DFT-LDA run on Al-doped rutile TiO2 with 2 Al replacing Ti and 1 O vacancy per 8 formula units, most stable configuration found, (100)-oriented film, +2% in-plane biaxial strain, P1 symmetry, axes of the ideal rutile cell (remark: the same calculation in PBEsol on the r2SCAN+rVV10 structure missed its lab check) finished: optical permittivity along a = 5.51, optical permittivity along b = 5.75, optical permittivity along c = 6.55
binary-encounter-Bethe (BEB) theory on Hartree-Fock orbitals with an ωB97M-V threshold run on gaseous BH(OiPr), name: hydrido(isopropoxo)boron (remark: not checked against measurements) finished: peak total electron-impact ionization cross section = 11.3 Å², electron energy at the peak of the ionization cross section = 78 eV
HISS run on wurtzite gallium nitride (space group P63mc, #186), N vacancy defect, total spin moment of 0 μB in the +3 charge state and 1 μB in the +2 charge state (remark: one charge is never the lowest (negative U); such values missed their lab check) finished: vertical emission energy if radiative (electron capture at charge +3) = 2.13 eV, vertical photoionization energy (electron release from charge +2) = 4.05 eV, vertical photoionization energy (hole release from charge +3) = 1.93 eV
r²SCAN+rVV10 run on AlMe3 adsorbed on bare β-Ga2O3(010), coverage 0.73 per nm², intact (remark: partly dissociated, with a bond stretched by over 18%; the surface is metastable, as it has a lower form; at best metastable, as a reacted form is lower in r2SCAN+rVV10) finished: net Bader charge on the adsorbate = 0.41 e, vacuum level shift on adsorption = -0.26 eV
unimolecular rate theory on ωB97M(2)//PBE0-D3(BJ) run on gaseous Al(dmap)I2, 10 Pa in 100 Pa of N2, dmap: 1-dimethylamino-2-propoxide (remark: the same calculation in ωB97M-V missed its lab check on main-group rates) finished: log10 of the total one-step unimolecular decomposition rate in s⁻¹ (100 °C) = -23.4, log10 of the total one-step unimolecular decomposition rate in s⁻¹ (200 °C) = -15.4, log10 of the total one-step unimolecular decomposition rate in s⁻¹ (300 °C) = -10.1, log10 of the total one-step unimolecular decomposition rate in s⁻¹ (400 °C) = -6.1, temperature at which the total one-step unimolecular decomposition rate reaches 0.01 s⁻¹ = 530 °C
r²SCAN on r²SCAN+rVV10 geometries run on amorphous Si4O5N2, one HCl molecule (remark: not checked against measurements; a learned potential made the glass; for the intact gas, which may also react with the glass) finished: solution energy at the lowest site (from the free gas, negative if bound, median over 5 cells) = 0.04 eV
transition-state theory on r²SCAN+rVV10 run on organosilicate glass (SiCOH) with one methyl group to each Si (modelled as Si22C22O33H66), one CO2 molecule, at one cell's bottleneck, centred 0.97 Å from the nearest atom of the undisturbed glass, closest contact O to H 2.51 Å (remark: not checked against measurements; the glass is a bond-switching model; a lower path may be missing; uncertain by an order of magnitude or more; a real film may be far more permeable) finished: log10 of the permeability in mol/(m s Pa) (that cell's, dilute gas, 25 °C) = -15.6, log10 of the permeability in mol/(m s Pa) (that cell's, dilute gas, 200 °C) = -15.4, log10 of the permeability in mol/(m s Pa) (that cell's, dilute gas, 400 °C) = -15.2
optB88-vdW//rev-vdW-DF2 run on the reaction HCN* → CN* + H* on Ru(10-11) (remark: not checked against measurements) finished: reaction energy (each species adsorbed separately) = -0.28 eV
r2SCAN meta-GGA run on Mo2N (dimolybdenum nitride) (space group I41/amd, #141), substitutional Al on the N site finished: Bader charge of Al = 1.18 e, magnetic moment of Al = 0.0 μB, relaxation volume = 14.0 Å³, shortest Al-Mo distance = 2.30 Å, shortest Al-N distance = 2.83 Å
r²SCAN-D4//ωB97X-D3(BJ) run on gaseous Si(CH2SiMe3)(OMe)3, name: trimethoxy(trimethylsilylmethyl)silane (remark: not checked against measurements) finished: vertical ionization energy = 8.87 eV, adiabatic ionization energy (the cation is in loosely held pieces) = 8.12 eV
r2SCAN meta-GGA run on monoclinic hafnium oxide, substitutional Ta on the Hf site, in the q = +1 charge state (remark: such values missed their lab check) finished: initial-state O 1s binding-energy shift from the perfect crystal (one atom 1.9 Å from the defect's centre) = 0.80 eV, initial-state O 1s binding-energy shift from the perfect crystal (one atom 2.0 Å from the defect's centre) = 0.63 eV, initial-state O 1s binding-energy shift from the perfect crystal (mean over 3 atoms 2.1 Å from the defect's centre) = 0.52 eV, initial-state O 1s binding-energy shift from the perfect crystal (one atom 2.2 Å from the defect's centre, the lower in value of 2 sorts there) = 0.30 eV, initial-state O 1s binding-energy shift from the perfect crystal (one atom 2.2 Å from the defect's centre, the higher in value of 2 sorts there) = 0.44 eV, initial-state O 1s binding-energy shift from the perfect crystal (one atom 3.6 Å from the defect's centre) = 0.18 eV
r²SCAN+rVV10 run on vacancy-compensated Cd-doped HfO2 in the antipolar Pbca structure, 3.12% Cd on cation sites, 1.56% V_O on O sites, unstressed, disorder represented by a single Hf31CdO63 quasirandom cell (remark: not checked against measurements) finished: computed band gap (counting any defect levels) = 3.75 eV
r²SCAN+rVV10 run on amorphous HfSiO4, one He atom, at one cell's lowest site, centred 3.04 Å from the nearest atom of the undisturbed glass, closest contact He to O 3.04 Å, at rest (remark: a learned potential made the glass) finished: harmonic wavenumber of the guest with the glass held still (highest mode) = 110 cm-1, harmonic wavenumber of the guest with the glass held still (2nd highest mode) = 80 cm-1
r2SCAN meta-GGA run on Zn impurity at the bcc-Mo Σ19(116)[1-10] STGB, solute concentration at the boundary of 1 atom/0.61 nm² (remark: not checked against measurements) finished: free-surface segregation energy from a substitutional site in bulk Mo (negative if bound) (solute left where the cleavage finds it) = -1.78 eV
ωB97X-D3(BJ) run on gaseous SnHMe3⁺, doublet, cation of: hydridotrimethyltin finished: Sn-H distance (center to ligand) = 1.694 Å, shortest Sn-C distance (center to ligand) = 2.100 Å, longest Sn-C distance (center to ligand) = 2.519 Å, smallest C-Sn-C angle = 97 degrees, largest C-Sn-C angle = 121 degrees, smallest C-Sn-H angle = 94 degrees
r²SCAN+rVV10//rev-vdW-DF2 run on the reaction CCCC(CF)O* → CCCC(C)O* + F* on Al-terminated θ-CuAl2(001) (remark: the same calculation in rev-vdW-DF2 missed its lab check; the surface itself rearranges) finished: activation barrier from the adsorbed reactant = 0.08 eV
harmonic transition-state theory on rev-vdW-DF2 run on the reaction RhCl(PF3)2* → RhCl(PF3)* + PF3* on Rh(111) precovered with 3.8 NH per nm², 1.57 nm² cell (remark: this method missed its lab check on clean surfaces' barriers; it may split as it lands; may be too fast, as any rise to the separated fragments isn't counted) finished: log10 of the forward rate constant in s⁻¹ (200 °C) = 9.9, log10 of the forward rate constant in s⁻¹ (300 °C) = 10.4, log10 of the forward rate constant in s⁻¹ (400 °C) = 10.7
optB88-vdW//rev-vdW-DF2 run on cyclo[CH(O)CH2CH2CHCHCH]* + O* → cyclo[CCHCH(O)CH2CH2CH]* + OH* on W(110) (remark: not checked against measurements) finished: reaction energy (each species adsorbed separately) = 0.73 eV
CCSD(T)//ωB97X-D3(BJ) run on gas-phase dissociation SiMe2(SiH3) → SiMe(SiH3) + CH3 (remark: not checked against measurements) finished: bond dissociation energy at 0 K = 2.81 eV
PBE0-D3(BJ) on r²SCAN+rVV10 geometries run on amorphous Si3N4, reaction Si-N + NH3 → Si-NH2 + H-N of one molecule with one Si-N bond, at one 1.74 Å bond picked as typical, with the attacked Si bonded to 4 N, and the leaving N to 3 Si at angles of 118° and 124° to the bond (remark: not checked against measurements; a learned potential made the glass; other bonds change too) finished: energy of the molecule beside the bond before it reacts (relative to the free gas and the empty glass) = 1.31 eV
r²SCAN+rVV10 run on rutile TiO2, (110) film strained 50% of the way to the lattice of SnO2, space group Ima2 (remark: not checked against measurements) finished: share of O in the valence band edge = 0.99, share of Ti in the conduction band edge = 0.95, share of O in the conduction band edge = 0.05
transition-state theory on optB88-vdW//r²SCAN+rVV10 run on Cu2O(100) with 5.6 bridging OH per nm² (a model of copper's native oxide), tetrakis(dimethylamido)hafnium adsorbed on a full inhibitor layer of bis(dimethylamino)dimethylsilane (bound by SiMe2(NMe2)2 + H* → SiC4H12N* + C2H7N; 1.4 per nm²), less one molecule per cell,, 1.43 nm² cell, gas at 10 Pa (remark: not checked against measurements; with estimated vibrations) finished: log10 of the equilibrium fractional coverage by the intact molecule, ignoring reactions (250 °C) = -3.9
r²SCAN with spin–orbit coupling run on Hg3Tl (space group Pm-3m), r2SCAN structure finished: product ρλ of resistivity and mean free path (constant mean free path) = 14.3 ×10⁻¹⁶ Ω m²
DFT (PBEsol) run on single Cu adatom at an Ru-substituted A-type step of Cu(111), with every second edge atom replaced by Ru (remark: the same calculation in r2SCAN+rVV10 missed its lab check on metal adatoms; the added element's arrangement is assumed) finished: adsorption energy at the step's foot, from the free atom (negative if bound) = -4.015 eV
r2SCAN meta-GGA run on NiAl (nickel monoaluminide) (space group Pm-3m, #221), free-standing 3.04 nm thick (110) film, 15-atomic-layer slab, ordered H adsorption on the top side at 8.6 × 10¹⁴ atoms/cm², conduction along [001] at 300 K, site-projected within atomic spheres finished: share of the ballistic conductance (on the adsorbed H) = 0.1 %, share of the ballistic conductance (layer 1 from the top, Al/Ni) = 4.3 %, share of the ballistic conductance (layer 2 from the top, Al/Ni) = 6.0 %, share of the ballistic conductance (layer 3 from the top, Al/Ni) = 6.7 %, share of the ballistic conductance (layer 4 from the top, Al/Ni) = 6.4 %, share of the ballistic conductance (layer 5 from the top, Al/Ni) = 6.9 %
RPBE//rev-vdW-DF2 run on elementary step NH2* + O* → NH* + OH* on Al/Sc-terminated Al3Sc(111) (remark: not checked against measurements) finished: reaction energy (each species adsorbed separately) = 0.58 eV
rev-vdW-DF2//PBE0-D3(BJ) run on gas-phase reaction BH2F → BF + H2 (remark: not checked against measurements) finished: reaction enthalpy at 298 K = 206.0 kJ/mol
HSE06 ΔSCF on r²SCAN+rVV10 geometries run on a-Al2O3 with F coverage of 7.2 nm⁻², Cl atom (bonded to Ta, and to Al of the surface; Cl-Ta 2.62 Å, Cl-surface Al 2.19 Å) of intact adsorbed TaCl5, adsorbed at an areal density of 0.90/nm² (remark: its lab check passed, but had no case like this; one small patch, and a learned potential made the glass; the surface is metastable, as it has a lower form; a bond of the surface opens) finished: core-level Cl 2p3/2 binding energy (from the vacuum level of the adsorbate-free surface, calibrated to one measured line) = 206.10 eV
r²SCAN on HSE06 geometries run on bixbyite In2O3 (space group Ia-3), Ca on In's site, charge +1, spin 1, on the In site with 6 O at a mean 2.18 Å, about Ci symmetry, nucleus: Ca with 6 O at 2.28 to 2.37 Å, part of the defect, 2.37 Å from the atom with the most spin (remark: a lower, rearranged state exists; the isotropic part lacks core polarization) finished: isotropic ⁴³Ca hyperfine coupling a = 2.43 MHz, axial ⁴³Ca hyperfine coupling b (A∥ = a + 2b) = -0.14 MHz
rev-vdW-DF2//r²SCAN+rVV10 run on TiC (100), bare, reaction HfCl4 → HfCl3* + Cl* at a full inhibitor layer of butanethiol (bound by BuSH → C4H9S* + H*; 2.5 per nm²), simulation cell cross-section 1.21 nm² (remark: not checked against measurements) finished: reaction energy (from the separated reactants to the adsorbed products) = -1.66 eV
PBE0-D3(BJ)//ωB97X-D3(BJ) run on the gas-phase dissociative ionization e⁻ + Mn(allyl) → Mn⁺ + allyl + 2 e⁻ (remark: not checked against measurements) finished: thermochemical threshold energy at 0 K = 8.41 eV
PW6B95-D3(BJ)//ωB97X-D3(BJ) run on exchange reaction WOCl4(g) + AlI3(g) → WOCl3I(g) + AlClI2(g) (remark: not checked against measurements) finished: reaction enthalpy at 298 K = -2.4 kJ/mol